Formula  Symmetry  System  Theory  Remark  Result
Cd3ZnS3Te  R3m  -  TASK  -  calculated energy band gap 2.2 eV
Ca2TiIr3  P63/mmc  scandium incorporated on the titanium sublattice (Sc_Ti), 1 out of 6  DFT-r2SCAN  -  substitution energy 0.2 eV
BaCaPt2Ga2  P-3m1  magnesium incorporated on the calcium sublattice (Mg_Ca), 1 out of 4  TM  doubtful: it includes the strain energy of another functional's geometry  substitution energy 0.2 eV
V5RhPt4  P4/mmm  Zn substituting for Pt (site 1 of 2), 25% Zn  r2SCAN+SOC  -  electronic density of states near the Fermi level (within about 0.4 eV) 0.787 states/eV per atom
KLiZnTe2  C2/m  (100) slab, 12.0 Å thick film  N12-SX  -  calculated energy band gap 2.4 eV
W2FeB2  P4/mbm  aluminum incorporated on the boron sublattice (Al_B), 1 out of 12  PBEsol+DMFT  -  largest paramagnetic-state d-shell local moment at long times 1.562 Bohr magnetons; max. instantaneous d moment 2.157 Bohr magnetons
YNi4Zn8  C2/m  neutral antisite zinc on the nickel sublattice (Zn_Ni), supercell size: 26 atoms, reference: pure elements  DFT-r2SCAN  -  E_f 0.2 eV
Si4CGe3  P3m1  (11-20) surface, 9.2 Å film  DFT-PBEsol  -  IP 4.8 eV